Calculated properties

Within r2SCAN with HSE06 band edges, Zn on Al's site in α-Al2O3 in R-3c (in the growth that favours it most) (remark: further charges may be stable) is found to have a formation energy for EF in the middle of the band gap of 0.25 eV.
SrBi2O6 (10-11) in P-31m, No. 162 (terminated by O over O and Bi, from the bulk band edges) was studied in DFT (r2SCAN), where its E_vac − E_VBM equals 7.63 eV.